Computed values

At the DFT (r2SCAN) level, trigonal GaAl5SbAs5 (space group #156) (-4.5% biaxial strain in the (0001) plane, other dimensions held) (remark: without LO-TO splitting) shows a highest Γ-point phonon frequency of 429 cm^-1. At the PET-OMat-S (machine-learned potential) level, monoclinic ordered CuInTe1.5S0.5 (space group #5) shows a bulk modulus of 47 GPa.